DFT results

Calculations on Sr2YAgF8 (I4/mmm) with DFT-PBEsol yield a bulk modulus of 78 GPa.
Calculations on Mo₃B₄ (Immm) with hybrid DFT (HSE06) yield a bulk modulus of 337 GPa.
Calculations on Cs₂HfCl₄Br₂ (I4/mmm) with DFT-PBEsol yield a bulk modulus of 11 GPa.
With DFT-PBEsol, we obtain for GaAlB₂N₄ (R3m) a bulk modulus of 252 GPa.
With MACE-MPA-0 (machine-learned potential), we obtain for LiNaNb₂O₆ (Pmm2) a bulk modulus of 73 GPa.
With DFT-PBEsol, we obtain for La₂TaNb₃Rh₄ (C222) a bulk modulus of 139 GPa.
With DFT (LDA), we obtain for CuHg₂GaTe₄ (I4̄2m) a bulk modulus of 53 GPa.
Calculations on YOs₂Si₂ (I4/mmm) with PET-OMAD-S (machine-learned potential) yield a bulk modulus of 159 GPa.
Calculations on MoRu3Cu2 (P4/mmm) with DFT-PBEsol yield a bulk modulus of 252 GPa.
Calculations on NbNiSn (F-43m) with MACE-MPA-0 (machine-learned potential) yield a bulk modulus of 168 GPa.
With DFT-PBEsol, we obtain for CaMoAsO₆ (P312) (remark: doubtful) a bulk modulus of 107 GPa.
With DFT (r2SCAN), we obtain for MgZnGeSeS₃ (P1) a bulk modulus of 42 GPa.
With DFT-PBEsol, we obtain for MoGeAs (P4/nmm) a bulk modulus of 164 GPa.
Calculations on full-Heusler Ba₂AuSb with DFT (r2SCAN) yield a bulk modulus of 35 GPa.
With DFT-PBEsol, we obtain for BaMg₂SeS₂ (Immm) a bulk modulus of 54 GPa.
With DFT-PBEsol, we obtain for Ti2RuMoC4 (P2/m) a bulk modulus of 314 GPa.
Calculations on SrCa₂Al (P4/mmm) with PET-OMat-S (machine-learned potential) yield a bulk modulus of 21 GPa.
With DFT-PBEsol, we obtain for Hg5ZnSe2Te4 (P3m1) a bulk modulus of 46 GPa.
Calculations on ScPtNiSn (F4̄3m) with hybrid DFT (HSE06) yield a bulk modulus of 150 GPa.
With HISS, we obtain for SrPtAs₂ (P2/m) a bulk modulus of 66 GPa.
With DFT-PBEsol, we obtain for MgGeN2 (R-3m) a bulk modulus of 198 GPa.
Calculations on HfWC (P31m) with PET-OMAD-S (machine-learned potential) yield a bulk modulus of 243 GPa.
With PET-MAD-S 1.6 (machine-learned potential), we obtain for TaNbAsP (Cm) a bulk modulus of 161 GPa.
With MACE-MPA-0+D3(BJ) (machine-learned potential), we obtain for TlCu₃O₂ (P2) a bulk modulus of 48 GPa.